First-principles data

DFT (PBEsol) gives the (41-51) TB in h.c.p. Ru (remark: the same calculation in r2SCAN missed its lab check) a grain boundary energy of 2.386 J/m². DFT (r2SCAN) gives the Σ27 (552)[1-10] symmetric tilt grain boundary in fcc Al (remark: this method missed its lab check) a grain boundary energy of 0.639 J/m² and an excess volume per area of 0.42 Å.